First-principles data

We ran HSE06 ΔSCF on r2SCAN+rVV10 geometries on a surface In atom (bonded to 3 P, and to O of the adsorbate; 0.2 Å below the adsorbate-free surface's top heavy atom) beside the adsorbed product of the step MeOH → OMe* + H* (MeOH dissociates at a bond to H) on bare, unpassivated (110) InP (θ = 0.68 nm⁻²) (remark: its lab check passed, but had no case like this; its calibration, in a metal, may not carry over; the product may have lower forms) and found that its In 3d5/2 binding energy (referenced to the vacuum level of the adsorbate-free surface, calibrated to one measured line) is 448.86 eV.
We ran PBEsol ΔSCF on r2SCAN+rVV10 geometries on a surface In atom (bonded to 5 O, and to O of the adsorbate; 1.3 Å below the adsorbate-free surface's top heavy atom) beside reacted acetylacetone (enol) (split into C5H7O2 (on In) and H (on O)) on bixbyite-phase In2O3(111) after hydroxylation, with 3.4 OH/nm² in bridging positions (θ = 0.56 nm⁻²) (remark: its calibration, in a metal, may not carry over; other products may be lower) and found that its In 3d5/2 binding energy (referenced to the vacuum level of the adsorbate-free surface, calibrated to one measured line) is 448.65 eV.
When a surface In atom (bonded to 3 As, and to Cl of the adsorbate; 0.5 Å below the adsorbate-free surface's top heavy atom) beside intact adsorbed MoO2Cl2 on bare, unpassivated (110) In0.5Ga0.5As (θ = 0.69 nm⁻²) is calculated with r2SCAN ΔSCF on r2SCAN+rVV10 geometries (remark: its lab check passed, but had no case like this; the alloy is an ordered stand-in; its calibration, in a metal, may not carry over), the In 3d5/2 binding energy (referenced to the vacuum level of the adsorbate-free surface, calibrated to one measured line) is 449.21 eV.